Simulation summary

1. amorphous BaO/SiGe: r2SCAN with hybrid band edges (remark: a learned potential made the glass; this method failed its lab check) electron barrier 1.132 eV
2. tetragonal Bi2O2Se(112) covered by hexagonal C(0001): r2SCAN+rVV10 with HSE06 band edges (remark: this method failed a lab check: a barrier's change between two metals on one substrate) electron barrier 0.29 eV